Simulation summary

* thermal ALD of PtSi on Si-terminated PtSi(011) (axes b < a < c) from Pt(CH3)3Cp, then SiH3CH3, doses: 10 Pa for 2 s then 100 Pa for 10 s, with 5 s purges: a mean-field microkinetic model on optB88-vdW//rev-vdW-DF2 (worse than guessing on published processes) (remark: this model missed its lab check; the model has no sink for the precursor's carbon, so any that stays limits growth; saturation is unsure, as dense layers rebuild the surface; no growth of PtSi, with solid C favoured; that may be false, as this functional puts deposition too far uphill) net number of Pt atoms deposited per unit area per cycle at 300 °C 0.0052 atoms/nm², net number of Si atoms deposited per unit area per cycle at 300 °C 0.0052 atoms/nm²